Simulation summary

| Compound | Symmetry | Case | Functional | Volume [Å³/atom] |
|---|---|---|---|---|
| Al5N3PAs | R3m | at 15 GPa | PET-MAD-S 1.6 (machine-learned potential) | 12 |
| CoAl2SO8 | #65 | (001)-plane biaxial strain: +0.8% | r2SCAN | 9 |